crystal  symmetry  case  method  remark  calculated band gap [eV]
ordered ScSbSe1.5Te1.5  -  isolated sheet  r²SCAN  -  0.9
Se2Te  P1, no. 1  -  AM05  doubtful: the gap is so narrow that the bands may be crossed or inverted  0.1